Computed values

| crystal | space group | functional | μ_Np [μ_B] |
|---|---|---|---|
| Cs3Sr2NpO6 | #12 | r2SCAN+U | 1.88 |
| InNpSnCl6 | P-31c | r2SCAN+rVV10 | 3.69 |